{"compound": "reactant complex of the gas-phase abstraction Ir(EtCp)(cod) + OH → Ir(cyclo[C(CHCH3)CHCHCHCH])(cod) + H2O", "system": "doublet; cod: 1,5-cyclooctadiene", "method": "ωB97X-D3(BJ)", "C-H distance (bond that the reaction breaks) [Å]": 1.10, "C-H Mayer bond order (bond that the reaction breaks)": 0.94, "O-H distance (bond that the reaction forms) [Å]": 4.24, "O-H Mayer bond order (bond that the reaction forms)": 0.00}